{"compound": "Si", "system": "gold substitutional adjacent to an aluminum substitutional, total magnetization (μB): 1 for q = -1, 0 for q = -2", "method": "DFT-r2SCAN", "remark": "one charge would lose its carrier to a band; such values missed their lab check", "free-to-bound emission linewidth at 0 K (hole capture in charge state -2) [eV]": 0.05}